A neutral Al vacancy (V_Al) (4-fold site) in Al3S4 in Fd-3m, No. 227 (56-atom simulation cell, Al-rich chemical potentials) was studied in AM05 (remark: doubtful), where its defect formation enthalpy ΔHf equals -2.4 eV.

A neutral vanadium vacancy (Vac_V) in C15 ZrV2 in Fd-3m, No. 227 (24-atom simulation cell, V-rich chemical potentials) was studied in SevenNet-l3i5 (machine-learned potential), where its defect formation enthalpy ΔHf equals 1.5 eV.

Within PET-OMat-S (machine-learned potential), a neutral Pt-on-Ru antisite defect (Pt_Ru) in RuPt2 in Immm, No. 71 (27-atom simulation cell, Pt-rich chemical potentials) is found to have a defect formation enthalpy ΔHf of 0.0 eV.

Within PBE+D3(BJ), a neutral Te vacancy in Sb2Se2Te in R3m (under +2% of biaxial strain in the (0001) plane, 35-atom cell, from the pure elements) (remark: doubtful) is found to have a defect formation enthalpy ΔHf of 1.6 eV.

Within WC, a neutral Ga-on-As antisite defect (Ga_As) in ordered GaSb0.25As0.75 in P-43m, No. 215 (32-atom host supercell, chemical potentials taken from the elemental phases) (remark: doubtful: it includes the strain energy of another functional's geometry) is found to have a defect formation enthalpy ΔHf of 1.6 eV.

Within PBE+D3(BJ), the neutral Al self-interstitial (Al_i) in In5AlN6 in P3m1, No. 156 (36-atom host supercell, chemical potentials taken from the elemental phases) (remark: doubtful: it includes the strain energy of another functional's geometry) is found to have a defect formation enthalpy ΔHf of 2.7 eV.

A neutral C vacancy (site 1 of 2) in C in C2/m (36-atom cell, from the pure elements) was studied in PET-OMat-S (machine-learned potential) (remark: doubtful: it includes the strain energy of another functional's geometry), where its defect formation enthalpy ΔHf equals 7.4 eV.

A neutral Ga-on-In antisite defect (Ga_In) in InGaO3 in R32, No. 155 (40-atom host supercell, chemical potentials taken from the elemental phases) was studied in PBE, where its defect formation enthalpy ΔHf equals -0.6 eV.

Within AM05, a neutral Nb-on-Ta antisite defect (Nb_Ta) in ordered Ta0.5Nb0.5Al3 in Cmmm, No. 65 (32-atom host supercell, chemical potentials taken from the elemental phases) (remark: doubtful: it includes the strain energy of another functional's geometry) is found to have a defect formation enthalpy ΔHf of -0.4 eV.

Within PBEsol, a neutral Ru vacancy in FeSi-type RuSi in P213 (32-atom cell, Si-rich) is found to have a defect formation enthalpy ΔHf of 0.2 eV.

Within vdW-DF-C09, a neutral Li vacancy (V_Li) in LiPd in P-6m2, No. 187 (36-atom simulation cell, Li-rich chemical potentials) (remark: doubtful: it includes the strain energy of another functional's geometry) is found to have a defect formation enthalpy ΔHf of 1.3 eV.

A neutral As vacancy (V_As) in NaZnAs in P4/nmm, No. 129 (24-atom host supercell, chemical potentials taken from the elemental phases) was studied in PET-OMat-S (machine-learned potential), where its defect formation enthalpy ΔHf equals 2.0 eV.

Within optB88-vdW, a neutral O vacancy (V_O) (next to 1 Ta and 2 Y) in yttrium tantalate in I-4m2, No. 119 (30-atom host supercell, chemical potentials taken from the elemental phases) (remark: doubtful: it includes the strain energy of another functional's geometry) is found to have a defect formation enthalpy ΔHf of 6.9 eV.

A neutral C vacancy (V_C) in Ta4CN in P-3m1, No. 164 (24-atom host supercell, chemical potentials taken from the elemental phases) was studied in SCAN (remark: doubtful: it includes the strain energy of another functional's geometry), where its defect formation enthalpy ΔHf equals 3.0 eV.

A neutral Se vacancy in HfSe2 in P-3m1 (under -1.5% of biaxial strain in the (0001) plane, 27-atom cell, Hf-rich) was studied in PBE+D3(BJ), where its defect formation enthalpy ΔHf equals 1.4 eV.

Within PET-OMAD-S (machine-learned potential), the neutral Cd self-interstitial (Cd_i) in Pd5CdAs in P4/mmm, No. 123 (28-atom host supercell, chemical potentials taken from the elemental phases) is found to have a defect formation enthalpy ΔHf of 0.9 eV.

Within MACE-MPA-0 (machine-learned potential), the neutral Zn self-interstitial (Zn_i) in ordered Cd0.5Zn0.5O in P3m1, No. 156 (36-atom host supercell, chemical potentials taken from the elemental phases) is found to have a defect formation enthalpy ΔHf of 1.1 eV.

Within PW91, a neutral Sb vacancy (V_Sb) (site 3 of 3) in Al6P2AsSb3 in Pmm2, No. 25 (48-atom host supercell, chemical potentials taken from the elemental phases) (remark: doubtful: it includes the strain energy of another functional's geometry) is found to have a defect formation enthalpy ΔHf of 2.5 eV.

The neutral Si self-interstitial (Si_i) in ordered Ge0.375Si0.625 in Pm, No. 6 (32-atom simulation cell, Ge-rich chemical potentials) was studied in PET-OMat-S (machine-learned potential), where its defect formation enthalpy ΔHf equals 3.5 eV.

Within LDA, a neutral N vacancy (V_N) in TiTaN2 in P-3m1, No. 164 (36-atom host supercell, chemical potentials taken from the elemental phases) (remark: doubtful: it includes the strain energy of another functional's geometry) is found to have a defect formation enthalpy ΔHf of 4.8 eV.

Within PBEsol, neutral interstitial B (B_i) in hexagonal close-packed iridium (36-atom host supercell, chemical potentials taken from the elemental phases) is found to have a defect formation enthalpy ΔHf of 1.6 eV.

A neutral Ga-on-As antisite in zinc-blende GaAs in F-43m (32-atom cell, Ga-rich) was studied in PET-OMat-S (machine-learned potential), where its defect formation enthalpy ΔHf equals 1.2 eV.

Within PET-OMat-S (machine-learned potential), a neutral S vacancy (V_S) (site 3 of 5) in Zr2Sn2S7Se in Cm, No. 8 (24-atom host supercell, chemical potentials taken from the elemental phases) is found to have a defect formation enthalpy ΔHf of 1.0 eV.

Within LDA, a neutral Be-on-Ni antisite defect (Be_Ni) in Be4NiSi in F-43m, No. 216 (24-atom host supercell, chemical potentials taken from the elemental phases) (remark: doubtful: it includes the strain energy of another functional's geometry) is found to have a defect formation enthalpy ΔHf of 2.2 eV.

Within PBEsol, a neutral Nb-on-Ge antisite defect (Nb_Ge) (site 2 of 2) in ScGe2NbO8 in I-4, No. 82 (24-atom host supercell, chemical potentials taken from the elemental phases) is found to have a defect formation enthalpy ΔHf of -2.2 eV.

Within MACE-MPA-0 (machine-learned potential), a neutral As vacancy (V_As) in ordered AlP0.75As0.25 in R3m, No. 160 (32-atom host supercell, chemical potentials taken from the elemental phases) is found to have a defect formation enthalpy ΔHf of 3.2 eV.

A neutral Al-on-W antisite defect (Al_W) in NbWAlC in P63mc, No. 186 (32-atom host supercell, chemical potentials taken from the elemental phases) was studied in r2SCAN, where its defect formation enthalpy ΔHf equals 0.6 eV.

The neutral Bi self-interstitial (Bi_i) in GeBiSb3Te7 in P3m1, No. 156 (36-atom host supercell, chemical potentials taken from the elemental phases) was studied in rev-vdW-DF2 (remark: doubtful), where its defect formation enthalpy ΔHf equals 2.4 eV.

Within r2SCAN+rVV10, a neutral W-on-Mo antisite defect (W_Mo) in ordered W0.5Mo0.5S2 in P-6m2, No. 187 (24-atom host supercell, chemical potentials taken from the elemental phases) (remark: doubtful: it includes the strain energy of another functional's geometry) is found to have a defect formation enthalpy ΔHf of 0.2 eV.

Within MACE-MPA-0 (machine-learned potential), neutral interstitial Cu (Cu_i) in lead dichloride in Fm-3m, No. 225 (24-atom simulation cell, Cl-rich chemical potentials) is found to have a defect formation enthalpy ΔHf of 2.0 eV.

A neutral Te-on-Zn antisite in Zn4Te3S in P-43m (32-atom cell, from the pure elements) was studied in PBEsol, where its defect formation enthalpy ΔHf equals 2.7 eV.

A neutral As-on-Al antisite (next to 2 As and 2 Sb) in Al3As2Sb in Imm2 (30-atom cell, from the pure elements) was studied in LAK (remark: doubtful: it includes the strain energy of another functional's geometry), where its defect formation enthalpy ΔHf equals 2.2 eV.